First-principles data

1. P21/c NdPO4(001) on I41/a HfGeO4(112): r2SCAN+rVV10 W_sep 1.87 J/m2, shortest interatomic distance across the interface 1.92 Å, interface dipole Δ -0.571 eV
2. CuInSe2(110) with a NaTmS2(10-14) overlayer: r2SCAN+rVV10 W_sep 0.566 J/m2, shortest interatomic distance across the interface 2.32 Å, interface dipole Δ -1.15 eV
3. Pt3V/a-HfO2 stack: r²SCAN (remark: a learned potential made the glass; this method failed a lab check: effective work function on HfO₂) effective work function of the metal on the dielectric 4.73 eV
4. WTe2/Mo0.5W0.5S2 van der Waals heterostructure: r2SCAN+rVV10 binding energy per unit area 17.7 meV/Å^2, interlayer distance 3.65 Å, interface dipole Δ -0.102 eV